crystal	symmetry	method	DOS within ~0.4 eV of EF [states/eV per atom]
intermetallic YPtAg₂	I4/mmm	DFT (PBEsol)	0.292